With r²SCAN+rVV10, we obtain for LaI$_{2}$F in R3m, rhombohedral a basal-plane hole effective mass of 1.2 m_e and a m$_{h}$* (∥ c) of 2.7 m_e.